Simulation summary

| Crystal | Space group | System | Method | Result |
|---|---|---|---|---|
| trigonal BiCdKBr₆ | P312, #149 | - | DFT-PBEsol | second-order elastic constant C33 11.27 GPa; second-order elastic constant C44 5.07 GPa; Voigt-Reuss-Hill Poisson ratio ν_VRH 0.332; aggregate compressional wave velocity VP 2.113 km s⁻¹; transverse sound velocity vt of the polycrystalline aggregate 1.059 km s⁻¹; elastic-constant Debye temperature TD 107.3 K |
| ScTi2B6 | P6/mmm | on the lattice of ScV2B6 | DFT-PBEsol | second-order elastic constant C33 543.0 GPa; second-order elastic constant C44 308.5 GPa; Voigt-Reuss-Hill Poisson ratio ν_VRH 0.137; aggregate compressional wave velocity VP 12.34 km s⁻¹; transverse sound velocity vt of the polycrystalline aggregate 8.005 km s⁻¹; elastic-constant Debye temperature TD 1293 K |
| trigonal BiSrPO₆ | P312, #149 | - | DFT-PBEsol | second-order elastic constant C33 117.8 GPa; second-order elastic constant C44 41.34 GPa; Voigt-Reuss-Hill Poisson ratio ν_VRH 0.302; aggregate compressional wave velocity VP 5.384 km s⁻¹; transverse sound velocity vt of the polycrystalline aggregate 2.869 km s⁻¹; elastic-constant Debye temperature TD 401.6 K |
| rhombohedral ZnCu₂AuSc₄ | R3̄m, #166 | - | DFT-HSE06 | second-order elastic constant C33 172.9 GPa; second-order elastic constant C44 42.68 GPa; Voigt-Reuss-Hill Poisson ratio ν_VRH 0.276; aggregate compressional wave velocity VP 4.904 km s⁻¹; transverse sound velocity vt of the polycrystalline aggregate 2.728 km s⁻¹; elastic-constant Debye temperature TD 342.9 K |
| Pd3InSn2 | P6/mmm | - | DFT-PBEsol | second-order elastic constant C33 215.6 GPa; second-order elastic constant C44 38.49 GPa; Voigt-Reuss-Hill Poisson ratio ν_VRH 0.332; aggregate compressional wave velocity VP 4.408 km s⁻¹; transverse sound velocity vt of the polycrystalline aggregate 2.213 km s⁻¹; elastic-constant Debye temperature TD 272.1 K |
| rhombohedral InCaCl₃ | R3m, #160 | - | DFT-PBEsol | second-order elastic constant C33 27.47 GPa; second-order elastic constant C44 14.77 GPa; Voigt-Reuss-Hill Poisson ratio ν_VRH 0.307; aggregate compressional wave velocity VP 3.505 km s⁻¹; transverse sound velocity vt of the polycrystalline aggregate 1.849 km s⁻¹; elastic-constant Debye temperature TD 196.5 K |
| tetragonal Al₃N₂As | I4̄m2, #119 | - | DFT-r2SCAN | second-order elastic constant C33 157.3 GPa; second-order elastic constant C44 100.4 GPa; Voigt-Reuss-Hill Poisson ratio ν_VRH 0.280; empirically predicted hardness HV 11.10 GPa; aggregate compressional wave velocity VP 8.039 km s⁻¹; transverse sound velocity vt of the polycrystalline aggregate 4.443 km s⁻¹ |
| hexagonal Al₃NiIn₃Ge₂ | P6̄2m, #189 | - | DFT-PBEsol | second-order elastic constant C33 126.5 GPa; second-order elastic constant C44 35.81 GPa; Voigt-Reuss-Hill Poisson ratio ν_VRH 0.336; aggregate compressional wave velocity VP 4.262 km s⁻¹; transverse sound velocity vt of the polycrystalline aggregate 2.119 km s⁻¹; elastic-constant Debye temperature TD 267.8 K |
| SrAuP | I-4m2 | - | DFT-HSE06 | second-order elastic constant C33 149.0 GPa; second-order elastic constant C44 27.28 GPa; Voigt-Reuss-Hill Poisson ratio ν_VRH 0.292; aggregate compressional wave velocity VP 3.912 km s⁻¹; transverse sound velocity vt of the polycrystalline aggregate 2.119 km s⁻¹; elastic-constant Debye temperature TD 246.2 K |
| tetragonal Ag₂Ni₅Sb | I4/mmm, #139 | - | DFT-PBEsol | second-order elastic constant C33 208.7 GPa; second-order elastic constant C44 93.18 GPa; Voigt-Reuss-Hill Poisson ratio ν_VRH 0.346; aggregate compressional wave velocity VP 5.028 km s⁻¹; transverse sound velocity vt of the polycrystalline aggregate 2.441 km s⁻¹; elastic-constant Debye temperature TD 347.9 K |
| tetragonal CuLiSO₄ | I4̄, #82 | - | vdW-DF | second-order elastic constant C33 61.41 GPa; second-order elastic constant C44 19.19 GPa; Voigt-Reuss-Hill Poisson ratio ν_VRH 0.364; aggregate compressional wave velocity VP 4.647 km s⁻¹; transverse sound velocity vt of the polycrystalline aggregate 2.150 km s⁻¹; elastic-constant Debye temperature TD 304.0 K |
| KAg2TlSe2 | P-3m1 | - | GAM | second-order elastic constant C33 25.55 GPa; second-order elastic constant C44 8.57 GPa; Voigt-Reuss-Hill Poisson ratio ν_VRH 0.286; aggregate compressional wave velocity VP 2.634 km s⁻¹; transverse sound velocity vt of the polycrystalline aggregate 1.442 km s⁻¹; elastic-constant Debye temperature TD 153.1 K |
| hexagonal Al₄Pd₂Sc₃ | P6̄, #174 | constrained to the Sc₃Pd₂In₄ lattice | DFT-r2SCAN | second-order elastic constant C33 80.88 GPa; second-order elastic constant C44 59.16 GPa; Voigt-Reuss-Hill Poisson ratio ν_VRH 0.188; aggregate compressional wave velocity VP 5.172 km s⁻¹; transverse sound velocity vt of the polycrystalline aggregate 3.207 km s⁻¹; elastic-constant Debye temperature TD 385.2 K |
| rhombohedral ZnRu₄V₃ | R3̄m, #166 | - | DFT-PBEsol | second-order elastic constant C33 423.0 GPa; second-order elastic constant C44 114.1 GPa; Voigt-Reuss-Hill Poisson ratio ν_VRH 0.310; aggregate compressional wave velocity VP 6.517 km s⁻¹; transverse sound velocity vt of the polycrystalline aggregate 3.422 km s⁻¹; elastic-constant Debye temperature TD 483.7 K |
| cubic LaSi₃ | Pm3̄m, #221 | - | DFT-r2SCAN | second-order elastic constant C33 126.0 GPa; second-order elastic constant C44 56.33 GPa; highest Gamma-point phonon wavenumber of the calculated cell 256.3 cm^-1; Voigt-Reuss-Hill Poisson ratio ν_VRH 0.231; aggregate compressional wave velocity VP 5.530 km s⁻¹; transverse sound velocity vt of the polycrystalline aggregate 3.272 km s⁻¹ |
| Na2InAlSe4 | I-4 | - | DFT-PBEsol | second-order elastic constant C33 21.65 GPa; second-order elastic constant C44 14.36 GPa; Voigt-Reuss-Hill Poisson ratio ν_VRH 0.365; aggregate compressional wave velocity VP 3.117 km s⁻¹; transverse sound velocity vt of the polycrystalline aggregate 1.436 km s⁻¹; elastic-constant Debye temperature TD 159.0 K |
| tetragonal CuIrO₄ | I4₁md, #109 | - | DFT-PBEsol | second-order elastic constant C33 352.0 GPa; second-order elastic constant C44 51.06 GPa; Voigt-Reuss-Hill Poisson ratio ν_VRH 0.362; aggregate compressional wave velocity VP 5.828 km s⁻¹; transverse sound velocity vt of the polycrystalline aggregate 2.708 km s⁻¹; elastic-constant Debye temperature TD 420.0 K |
| hexagonal ZnLaGe | P6₃/mmc, #194 | constrained to the CaZnGe lattice | DFT-PBEsol | second-order elastic constant C33 98.82 GPa; second-order elastic constant C44 71.10 GPa; Voigt-Reuss-Hill Poisson ratio ν_VRH 0.265; aggregate compressional wave velocity VP 4.826 km s⁻¹; transverse sound velocity vt of the polycrystalline aggregate 2.729 km s⁻¹; elastic-constant Debye temperature TD 327.7 K |
| tetragonal Co₂Mg₂Si | P4/mbm, #127 | - | DFT-r2SCAN | second-order elastic constant C33 192.3 GPa; second-order elastic constant C44 58.45 GPa; Voigt-Reuss-Hill Poisson ratio ν_VRH 0.270; aggregate compressional wave velocity VP 6.720 km s⁻¹; transverse sound velocity vt of the polycrystalline aggregate 3.772 km s⁻¹; elastic-constant Debye temperature TD 518.6 K |
| tetragonal NiRhLa₂B₂N₂ | P4̄m2, #115 | - | HSE12 | second-order elastic constant C33 312.0 GPa; second-order elastic constant C44 75.68 GPa; Voigt-Reuss-Hill Poisson ratio ν_VRH 0.288; aggregate compressional wave velocity VP 6.115 km s⁻¹; transverse sound velocity vt of the polycrystalline aggregate 3.335 km s⁻¹; elastic-constant Debye temperature TD 467.5 K |
| tetragonal In₅PtHf | P4/mmm, #123 | - | vdW-DF-C09 | second-order elastic constant C33 132.0 GPa; second-order elastic constant C44 20.63 GPa; Voigt-Reuss-Hill Poisson ratio ν_VRH 0.377; aggregate compressional wave velocity VP 3.457 km s⁻¹; transverse sound velocity vt of the polycrystalline aggregate 1.536 km s⁻¹; elastic-constant Debye temperature TD 184.1 K |
| TaNi2Al5 | I4/mmm | at 6 GPa | DFT-PBEsol | second-order elastic constant C33 265.8 GPa; second-order elastic constant C44 125.9 GPa; Voigt-Reuss-Hill Poisson ratio ν_VRH 0.257; aggregate compressional wave velocity VP 6.742 km s⁻¹; transverse sound velocity vt of the polycrystalline aggregate 3.857 km s⁻¹; elastic-constant Debye temperature TD 539.9 K |
| rhombohedral InPt₃Sc₄ | R3̄m, #166 | - | DFT-r2SCAN | second-order elastic constant C33 189.4 GPa; second-order elastic constant C44 26.16 GPa; Voigt-Reuss-Hill Poisson ratio ν_VRH 0.374; aggregate compressional wave velocity VP 4.197 km s⁻¹; transverse sound velocity vt of the polycrystalline aggregate 1.884 km s⁻¹; elastic-constant Debye temperature TD 238.0 K |
| Rb2K2MgP2 | R-3m | on the lattice of Rb2K2CdP2 | DFT-r2SCAN | second-order elastic constant C33 37.68 GPa; second-order elastic constant C44 5.04 GPa; Voigt-Reuss-Hill Poisson ratio ν_VRH 0.305; aggregate compressional wave velocity VP 3.566 km s⁻¹; transverse sound velocity vt of the polycrystalline aggregate 1.888 km s⁻¹; elastic-constant Debye temperature TD 186.4 K |